| Formula | Symmetry | System | Theory | Remark | Result | measured |
|---|---|---|---|---|---|---|
| TiNiIn5 | P4/mmm | - | BEEF-vdW | - | formation energy from the elements 0.00 eV per atom | - |
| BaPb2SnTe4 | P4/mmm | - | PBEsol | without LO-TO splitting | highest Γ-point phonon frequency 141 cm⁻¹ | - |
| Pb5C4Ge | I-4m2 | - | HSE06 | - | formation energy from the elements 1.35 eV per atom | - |
| Be4ZrTi | Immm | -0.5% biaxial strain in the (001) plane | HISS | - | mean density of states in a window of roughly ±0.2 eV centred on EF 0.352 states/eV per atom | - |
| Ta2Nb2CN | P3m1 | +1% biaxial strain in the (11-20) plane | HSE12s+SOC | - | V/N 13.7 Å^3/atom | - |
| TlAgS | P3m1 | fixed KTlS cell | r2SCAN | - | mean nearest-neighbor separation 2.681 Å; average of the 3 shortest interatomic distances from the Ag site 2.466 Å | - |
| Si7C | P-4m2 | -0.8% (110) biaxial strain | PBEsol | - | lowest zone-centre optic mode frequency (negative when imaginary) 98.57 cm⁻¹; lattice thermal conductivity (κxx + κyy + κzz)/3 at 300 K 33.43 W/m·K; phonon thermal conductivity perpendicular to the c-axis at 300 K 36.67 W/m·K; κL along the c axis at 300 K 26.94 W/m·K; lattice thermal conductivity (κxx + κyy + κzz)/3 at 300 K with one isotope per element 34.28 W/m·K | - |
| scheelite-type yttrium vanadate | - | - | PBEsol | - | arithmetic mean of the Voigt and Reuss shear moduli 60.62 GPa; Hill Young's modulus EH 160.8 GPa; c11 250.1 GPa; c12 127.1 GPa; c13 103.8 GPa; c33 222.0 GPa | YVO4 (I41/amd): Young's modulus 133 GPa |